r2SCAN gives Y2ZrP3 [I4/mmm, no. 139] an Y 4d projected DOS at the Fermi level (states/eV per Y atom) of 0.26, a Zr 4d projected DOS at the Fermi level (states/eV per Zr atom) of 0.63 and a P 3p projected DOS at the Fermi level (states/eV per P atom) of 0.097.